DFT results

We ran r²SCAN on orthorhombic CuAsSe (space group Pbcn) and found that its E_f is -0.17 eV per atom.
We ran r²SCAN+rVV10 on cubic ordered LiIn0.25Ga0.75O2 (space group P4_332) and found that its magnetic moment is 0.00 μ_B/atom.